Ba2Sb (I4/mmm), -1.5% [110] uniaxial strain by GGA-PBEsol => strain energy per atom 1.208 meV per atom, uniaxial stress σ (positive in tension) -0.645 GPa
Mg4TaNbN6 (Cm), biaxial ε_∥ = +0.8%, (100) plane by r²SCAN => strain energy per atom 0.968 meV per atom, mean in-plane normal stress in the tension-positive convention 1.472 GPa
cubic sodium antimonide, -0.5% [001] uniaxial strain by r²SCAN => strain energy per atom -0.006 meV per atom, uniaxial stress σ (positive in tension) -0.009 GPa
HgTl2PbCl4 (C2/m), biaxially strained by -3% in the (100) plane, cell otherwise fixed by GGA-PBEsol => strain energy per atom 9.686 meV per atom, mean in-plane normal stress in the tension-positive convention -1.921 GPa
indium monotelluride (Fm-3m), biaxial ε_∥ = +1.2%, (111) plane by HSE => strain energy per atom 1.690 meV per atom
CdHg2Zn2Se5 (R3m), biaxial ε_∥ = +2.4%, (0001) plane by Stillinger-Weber (force field) => strain energy per atom 10.08 meV per atom, mean in-plane normal stress in the tension-positive convention 2.573 GPa
tantalum tetratelluride (P4/mcc), strained +2.25% in shear between [110] and [001] by DFT-LDA => strain energy per atom 0.438 meV per atom, shear stress component 0.216 GPa
BiNbO4 (Cmc21), +2.25% uniaxial strain along [010] by SevenNet-0 (machine-learned potential) => strain energy per atom 1.463 meV per atom, uniaxial stress σ (positive in tension) 1.371 GPa
Mn2Ge (P63/mmc), strained +4.5% in shear between [0001] and [11-20] by HISS (remark: doubtful) => strain energy per atom 2.550 meV per atom, shear stress component 1.002 GPa
β-zinc molybdate, -1.5% [001] uniaxial strain by GGA-PBEsol => strain energy per atom 1.463 meV per atom, uniaxial stress σ (positive in tension) -2.874 GPa
Mg2HfTiN4 (P2/m), +1.5% uniaxial strain along [001] by PET-OMAD-S (machine-learned potential) => strain energy per atom 2.954 meV per atom, uniaxial stress σ (positive in tension) 6.008 GPa
Al3B3As4Sb2 (P3m1), biaxial ε_∥ = -0.75%, (0001) plane by r²SCAN => strain energy per atom 1.292 meV per atom, mean in-plane normal stress in the tension-positive convention -1.400 GPa
sulfuric anhydride (P21/c), biaxial ε_∥ = +3%, (010) plane by r2SCAN+rVV10 => strain energy per atom 1.930 meV per atom, mean in-plane normal stress in the tension-positive convention 0.695 GPa
NiCu2Sn2 (P-6m2), strained +3.6% in shear between [1-100] and [0001] by MACE-MPA-0 (machine-learned potential) => strain energy per atom 1.920 meV per atom, shear stress component 1.024 GPa
CuAu-ordered GaAlN2 (P-4m2), strained +2.25% in shear between [100] and [001] by r²SCAN => strain energy per atom 3.030 meV per atom, shear stress component 3.949 GPa
zinc-blende SiGe (F-43m), biaxial ε_∥ = -1.2%, (110) plane by GGA-PBEsol => strain energy per atom 3.738 meV per atom, mean in-plane normal stress in the tension-positive convention -2.300 GPa